Calculated properties

compound  symmetry  case  theory  remark  result
ScIn(AsO4)2  I-4m2  at T = 300 K  DFT-r2SCAN  -  phonon thermal conductivity (κph) 6.7 W/m·K; lattice thermal conductivity κl in the absence of isotopic disorder 6.7 W/m·K; lattice thermal conductivity including grain-boundary scattering (100 nm grains) 4.9 W/m·K; phonon thermal diffusivity 2.6 mm²/s; volumetric specific heat at constant volume 2.56 MJ/(m³ K); Cv-weighted anharmonic phonon linewidth as % of frequency 2.0
Ge2SiSe4  P21/c  at 300 K  r2SCAN+rVV10  -  median mean free path (MFP) of heat-conducting phonons 21 nm; median vg (heat carriers) 1.6 km s⁻¹; median phonon scattering time for heat-carrying modes 11 ps
Na6CaI8  Fm-3m  -  r2SCAN+rVV10  without LO-TO splitting  top zone-centre optical mode 196 cm⁻¹
Hf2Zn  I4/mmm  -  DFT-r2SCAN  -  superconducting Tc for a Coulomb pseudopotential of 0.10 1.1 K; superconducting Tc for a Coulomb pseudopotential of 0.16 0.28 K